According to r2SCAN, NbV4Rh (F-43m) (+1.5% uniaxial strain along [001]) has a mean atomic volume of 14.3 Å³/atom. According to GLLB-SC, ordered Sc₀.₅Ga₀.₅N (P3m1) (6 GPa) has a hole effective mass (harmonic mean over directions) of 2.228 m_0. According to PBEsol, Fe1 Mn6 Pd1 (Pmm2) has a mean atomic volume of 10.8 Å³/atom. According to optB86b-vdW, ScIr2Cd (Fm-3m) has an average DOS within approximately ±0.2 eV of the Fermi level of 0.522 states/eV per atom, an average Fermi velocity of 6.149 10⁵ m/s, a Hill shear modulus of 61.79 GPa, a Young's modulus (Voigt–Reuss–Hill average) of 166.2 GPa, a C11 of 216.8 GPa and a C12 of 159.9 GPa.